DFT results

Task: estimate the PBEsol result for magnesium silver antimonide (F-43m, no. 216).
Answer: density of states within about 0.2 eV of the Fermi level 0.163 states/eV per atom and mean Fermi velocity 7.231 10⁵ m/s

Q: What does LDA (VWN) give for Ge1 Mo1 Si1 (I4mm, no. 107) ((001) biaxial strain, ε = -2%)?
A: The density of states within about 0.2 eV of the Fermi level is 0.163 states/eV per atom and the mean Fermi velocity is 4.553 10⁵ m/s.

Task: estimate the PBE+SOC result for WMoN2 (P-3m1).
Answer: density of states within about 0.2 eV of the Fermi level 0.452 states/eV per atom and mean Fermi velocity 7.039 10⁵ m/s

Task: estimate the RPBE result for a sheet of NbNBr.
Answer: density of states within about 0.2 eV of the Fermi level 1.449 states/eV per atom

Task: estimate the BLYP result for rock-salt titanium mononitride.
Answer: density of states within about 0.2 eV of the Fermi level 0.461 states/eV per atom and mean Fermi velocity 6.525 10⁵ m/s

Q: What does rev-vdW-DF2 give for B2 In1 N2 Sb1 (P3m1, no. 156)?
A: The density of states within about 0.2 eV of the Fermi level is 0.127 states/eV per atom.

Task: estimate the PBE result for Fe7 Pt1 (Im-3m, no. 229) (keeping the Fe7Co lattice).
Answer: density of states within about 0.2 eV of the Fermi level 1.075 states/eV per atom, spin polarisation near the Fermi level 6.28 % and largest spin moment on one atom 2.243 μB

Q: What does PBE give for Hg1 Li1 Mg1 Nd1 (F-43m, no. 216) (remark: not the ground state)?
A: The density of states within about 0.2 eV of the Fermi level is 2.199 states/eV per atom, the mean Fermi velocity is 1.205 10⁵ m/s, the spin polarisation near the Fermi level is 50.82 % and the largest spin moment on one atom is 3.429 μB.

Q: What does WC give for Fe2 La1 Si2 (I4/mmm, no. 139)?
A: The density of states within about 0.2 eV of the Fermi level is 0.681 states/eV per atom.

Q: What does LDA give for Nb1 S2 Te2 W1 (P-6m2, no. 187) (shear strain of +1.8% between the [11-20] and [1-100] directions)?
A: The density of states within about 0.2 eV of the Fermi level is 0.642 states/eV per atom.

Q: What does r²SCAN+rVV10 give for Fe1 Mn1 Ni3 Pd3 (P4mm, no. 99) ((001) in-plane biaxial strain of -1.5%, no out-of-plane cell relaxation)?
A: The density of states within about 0.2 eV of the Fermi level is 0.496 states/eV per atom, the spin polarisation near the Fermi level is -42.64 % and the largest spin moment on one atom is 3.906 μB.

Task: estimate the r²SCAN+rVV10 result for Ga3 Zn1 (Pm-3m, no. 221) (keeping the Au3Zn lattice).
Answer: density of states within about 0.2 eV of the Fermi level 0.281 states/eV per atom and mean Fermi velocity 16.82 10⁵ m/s

Task: estimate the LAK result for N2 Nb1 Ti1 (P4/mmm, no. 123).
Answer: density of states within about 0.2 eV of the Fermi level 0.451 states/eV per atom

Task: estimate the RPBE result for stannite copper iron tin sulfide.
Answer: density of states within about 0.2 eV of the Fermi level 0.291 states/eV per atom, spin polarisation near the Fermi level -61.42 % and largest spin moment on one atom 3.160 μB

Q: What does PBEsol give for Ca1 Cu2 P2 (I4/mmm, no. 139)?
A: The density of states within about 0.2 eV of the Fermi level is 0.320 states/eV per atom, the Drude plasma energy (mean over directions) is 3.349 eV, the Drude plasma energy (in the basal plane) is 3.239 eV, the Drude plasma energy (along c) is 3.559 eV, the resistivity times mean free path, ρλ (mean over directions) is 21.89 10⁻¹⁶ Ω m² and the resistivity times mean free path, ρλ (in the basal plane) is 25.35 10⁻¹⁶ Ω m².

Task: estimate the LDA result for Cu1 Ni2 Sn1 (F-43m, no. 216) (at p = 4 GPa).
Answer: density of states within about 0.2 eV of the Fermi level 0.555 states/eV per atom and mean Fermi velocity 6.177 10⁵ m/s

Q: What does rVV10 give for Cr1 Nb1 S4 (P-6m2, no. 187) (remark: doubtful)?
A: The density of states within about 0.2 eV of the Fermi level is 0.498 states/eV per atom, the shear modulus (Hill average) is 26.03 GPa, the Young's modulus (Hill average) is 67.19 GPa, the elastic constant C11 is 173.2 GPa, the elastic constant C12 is 57.62 GPa and the elastic constant C13 is 12.18 GPa.

Task: estimate the PBEsol result for Ce2 Cl2 Mn1 N2 (I4/mmm, no. 139) (uniaxial strain ∥ [001]: +1%) (remark: doubtful).
Answer: density of states within about 0.2 eV of the Fermi level 1.480 states/eV per atom and spin polarisation near the Fermi level 60.09 %

Task: estimate the LDA result for Au1 Na2 (I4/mcm, no. 140).
Answer: density of states within about 0.2 eV of the Fermi level 0.307 states/eV per atom

Q: What does PBEsol give for Pt1 Si4 Ti3 (Pm, no. 6) (uniaxial strain ∥ [001]: -1.5%)?
A: The density of states within about 0.2 eV of the Fermi level is 0.646 states/eV per atom, the energy relative to the unstrained cell is 1.164 meV/atom and the uniaxial stress, positive in tension is -1.401 GPa.

Task: estimate the BLYP result for CoFe2Ni (P4/mmm).
Answer: density of states within about 0.2 eV of the Fermi level 0.980 states/eV per atom, spin polarisation near the Fermi level -68.47 % and largest spin moment on one atom 2.637 μB

Q: What does PBEsol give for Ag4 Li2 Pb1 Zn1 (R-3m, no. 166) ((0001) biaxial strain, ε = -3.6%)?
A: The density of states within about 0.2 eV of the Fermi level is 0.291 states/eV per atom.

Q: What does r²SCAN give for a 2D sheet of Mo1 Nb1 Te4 (strained +0.5% along both in-plane axes)?
A: The density of states within about 0.2 eV of the Fermi level is 0.331 states/eV per atom.

Q: What does optB88-vdW give for anatase IrO2 (I41/amd)?
A: The density of states within about 0.2 eV of the Fermi level is 0.597 states/eV per atom, the shear modulus (Hill average) is 72.84 GPa, the Young's modulus (Hill average) is 196.1 GPa, the energy relative to the rutile structure is 344.3 meV/atom, the Poisson's ratio (Hill average) is 0.346 and the longitudinal speed of sound in a polycrystal is 5.535 km/s.